Simulation summary

At the HSE06 level, the (112̄0) surface plane of hexagonal Ca₂Cu₂PAs (space group P6̄m2) (4.1 Å thick) shows a calculated band gap of 1.56 eV.